Simulation summary

compound  space group  system  method  remark  surface energy σ [J/m2]
(100) YNi2B2C surface  I4/mmm  7.0 Å film  PET-MAD-S 1.6 (machine-learned potential)  -  2.29
GeSe2  Fdd2  (010) surface, 15.7 Å film  TPSS  doubtful: it includes the strain energy of another functional's geometry  0.17